compound	case	theory	remark	⁹¹Zr dipolar hyperfine term T (A∥ = a$_{iso}$ + 2T) [MHz]
monoclinic ZrO$_2$	$\mathrm{Ta_{Zr}}$–$\mathrm{V_{O}}$ pair, charge 0, spin 1/2, on the O site with 4 Zr at a mean 2.21 Å, about C1 symmetry, nucleus: Zr with 6 O at 2.08 to 2.22 Å, 3.34 Å from the atom with the most spin	DD-PBE0 on HSE06 geometries	hardly checked against measurements for such a metal; the isotropic part lacks core polarization	-2.68